crystal	space group	theory	unit-cell parameter a [Å]	cell parameter along the b axis [Å]	c-axis lattice parameter [Å]	crystallographic density D$_x$ [g/cm³]	average nearest-neighbor distance ⟨d$_{NN}$⟩ [Å]	shortest interatomic contact [Å]
CdBeSe$_2$	Pmn2$_1$, no. 31	HSE06	3.920	8.085	5.613	5.215	2.324	2.214